Simulation summary

Crystal; System; Functional; Remark; Zr 3d5/2 core ionization energy (relative to the vacuum level of the surface with no adsorbate, calibrated using one experimental peak) [eV]
monoclinic ZrO2(-111) hydroxylated to 4.5 bridged OH groups/nm²; "surface Zr atom (bonded to 6 O, and to N of the adsorbate; 1.3 Å below the adsorbate-free surface's top heavy atom) beside the adsorbed product of the step O-H* + O-Zr(C5H5)(NMe2)2* → (O)2Zr(C5H5)(NMe2)* + HNMe2 (earlier: ZrCp(NMe2)3 binds at O-H and loses NMe2 as HNMe2), coverage 0.75 per nm²"; r²SCAN ΔSCF on r²SCAN+rVV10 geometries; "its lab check passed, but had no case like this; its calibration, in a metal, may not carry over; the product may have lower forms; less sure for a transition metal in a compound"; 186.08